First-principles data

The (010) surface of LaYIrGa (Amm2) (8.3 Å film) was studied in PBEsol, where its work function equals 2.86 eV.
Within HSE06+D3(BJ), a two-dimensional crystal of PtS2Se2V (No. 12) (layer count 2) (remark: doubtful: this k-mesh is coarse for a metal) is found to have a work function of 5.84 eV.